strained cells' levels (r2SCAN, without spin-orbit coupling) run on Ag2Ga2TeSe3 (C2), temperature: 600, bands: hse06, carriers: holes, doping: 19 finished: hole deformation potential Ξh = 2.6 eV